Computed values

HSE06 predicts that C on Si's site with added H near the interface of SiO2 on the polar faces of 4H-SiC (0.8 Å into the 4H-SiC from interface 1, the Si face, (0001), of 4H-SiC against SiO2) (remark: one site in one model; the passivant doesn't stay bonded at the defect; its depth differs with its charge) has a net spin moment of the cell at charge +3 of 0.00 μB. HSE06 gives an O vacancy with added H near the interface of amorphous SiO2 on amorphous InGaZnO4 (model 2) (5.7 Å into the amorphous SiO2 from interface 2) (remark: one site in one model) a net spin moment of the cell at charge +1 of 0.00 μB, a distance from the H atom to its nearest bonded neighbor, Si, in the +1 charge state of 1.466 Å and a partial charge of the hydrogen atom from intrinsic atomic orbitals, charge state +1 of -0.16 e.